compound & space group & theory & theoretical VBM–CBM gap [eV] \\
\hline
C22H28N4O6 & P-1 & r²SCAN+rVV10 & 3.35 \\